gas-phase reaction SiI3OCH(CH2N(CH3)2)(CH3) → SiI2OCH(CH2N(CH3)2)(CH3) + I / a collision-limit estimate on ωB97M(2)//PBE0-D3(BJ) with Lindemann falloff (remark: not checked against measurements) / upper-limit log10 k (k in s⁻¹) at 300 °C with 100 Pa of N$_2$ as bath gas -6.5
Cu(111) (clean surface), F atom (bonded to 3 Cu of the surface; one of 2 alike) of reacted NF3 (split into FN (on Cu) and 2 × F (on Cu)), coverage 1.14 per nm² / PBEsol ΔSCF on r²SCAN+rVV10 geometries (remark: its lab check passed, but had no case like this; other products may be lower) / Fermi-referenced F 1s XPS binding energy calibrated to a single measured peak 683.08 eV
surface reaction CHCHCHCCH(a) → CHCHCHC(a) + CH(a) on NiSi(010) terminated by both Ni and Si atoms (cell with b < a < c) / harmonic transition-state theory on r²SCAN+rVV10//rev-vdW-DF2 (remark: the same calculation in rev-vdW-DF2 missed its lab check on barriers; the surface itself rearranges) / log10 of the rate constant of the forward reaction in s⁻¹ at 200 °C -2.5 / log10 of the rate constant of the forward reaction in s⁻¹ at 300 °C 0.2 / log10 of the rate constant of the forward reaction in s⁻¹ at 400 °C 2.0 / 300 °C reverse rate constant per site at unit coverages, log10(k/s⁻¹) -4.7
organosilicate glass (SiCOH) with one methyl group to three Si (modelled as Si30C10O55H30), one H2 molecule, at one cell's bottleneck, in a ring of 13 Si and 13 O atoms, centred 1.55 Å from the nearest atom of the undisturbed glass, closest contact H to H 2.10 Å / rev-vdW-DF2 on r²SCAN+rVV10 geometries (remark: not checked against measurements; the glass is a bond-switching model) / gas permeation barrier, taken as the maximum insertion energy along the easiest path through the glass with respect to the free gas 0.26 eV / diffusion barrier (highest point on the lowest-barrier path through the glass, relative to the lowest-energy site) 0.38 eV